{"compound": "In1 Sc2", "space_group": "No. 194", "system": "neutral Sc vacancy (V_Sc) (11-fold site), 36-atom supercell, Sc-rich conditions", "method": "DFT (PBE)", "formation energy E_f [eV]": 1.27}
{"compound": "O4 Si1 Ti1", "space_group": "No. 12", "system": "neutral Ti vacancy (V_Ti), 36-atom supercell, elemental reference states", "method": "DFT (PBEsol)", "remark": "doubtful: the cell isn't fully relaxed", "formation energy E_f [eV]": 12.91}
{"compound": "Ge1 N8 Si5", "space_group": "No. 6", "system": "neutral N vacancy (V_N) (site 8 of 8), 28-atom supercell, elemental reference states", "method": "DFT (PBEsol)", "formation energy E_f [eV]": 5.48}
{"compound": "S1 Se5 Zn6", "space_group": "No. 156", "system": "neutral Se vacancy (V_Se) (site 5 of 5), 36-atom supercell, elemental reference states", "method": "PET-OMAD-S (machine-learned potential)", "formation energy E_f [eV]": 3.44}
{"compound": "Cu2 Se4 Si1 Zn1", "space_group": "No. 82", "system": "neutral Zn-on-Cu antisite defect (Zn_Cu) (site 2 of 2), 32-atom supercell, elemental reference states", "method": "DFT-LDA", "remark": "doubtful: it includes the strain energy of another functional's geometry", "formation energy E_f [eV]": 0.61}
{"compound": "NbFeB", "space_group": "P31m", "system": "neutral B vacancy (6-fold site), 27-atom cell, from the pure elements", "method": "DFT (PBE)", "remark": "doubtful: it includes the strain energy of another functional's geometry", "formation energy E_f [eV]": 1.87}
{"compound": "Cd1 Mg3 S4", "space_group": "No. 221", "system": "neutral S vacancy (V_S) (next to 6 Mg), 32-atom supercell, elemental reference states", "method": "DFT (PBE)", "remark": "doubtful", "formation energy E_f [eV]": 4.08}
{"compound": "Mo3 S8 W1", "space_group": "No. 187", "system": "neutral W vacancy (V_W), 48-atom supercell, elemental reference states", "method": "vdW-DF-C09", "remark": "doubtful: it includes the strain energy of another functional's geometry", "formation energy E_f [eV]": 6.32}
{"compound": "Mg2 S1 Te2 Zn1", "space_group": "No. 156", "system": "neutral O in an interstitial position (Oᵢ), 24-atom supercell, elemental reference states", "method": "DFT (PBE)", "remark": "doubtful: a reported test of magnetic order or of stability may not show what is said of it", "formation energy E_f [eV]": -2.29}
{"compound": "Al1 La6 Mg1", "space_group": "No. 123", "system": "neutral La vacancy (V_La) (next to 2 Al, 8 La and 2 Mg), 32-atom supercell, elemental reference states", "method": "PET-OMAD-S (machine-learned potential)", "formation energy E_f [eV]": 0.94}
{"compound": "Co1 La1 Si1", "space_group": "No. 129", "system": "neutral Co-on-Si antisite defect (Co_Si), 24-atom supercell, elemental reference states", "method": "MACE-MPA-0 (machine-learned potential)", "formation energy E_f [eV]": 2.47}
{"compound": "Ga1 In1 P2", "space_group": "No. 156", "system": "neutral P-on-In antisite defect (P_In), 36-atom supercell, elemental reference states", "method": "PBEsol+D3", "remark": "doubtful: it includes the strain energy of another functional's geometry", "formation energy E_f [eV]": 1.68}
{"compound": "YScInN3", "space_group": "P3m1", "system": "neutral In vacancy, 24-atom cell, from the pure elements", "method": "DFT (r2SCAN)", "formation energy E_f [eV]": 5.76}
{"compound": "orthorhombic Cd₂SnO₄", "system": "neutral O vacancy (V_O) (4-fold site), 28-atom supercell, elemental reference states", "method": "MACE-MPA-0 (machine-learned potential)", "formation energy E_f [eV]": 3.90}
{"compound": "Mo6SbS8", "space_group": "R-3", "system": "neutral O interstitial, 30-atom cell, from the pure elements", "method": "DFT (PBEsol)", "formation energy E_f [eV]": -0.56}
{"compound": "C5 Ta4 Zr1", "space_group": "No. 12", "system": "neutral Ta vacancy (V_Ta) (site 2 of 2), 30-atom supercell, elemental reference states", "method": "MACE-MPA-0 (machine-learned potential)", "formation energy E_f [eV]": 5.17}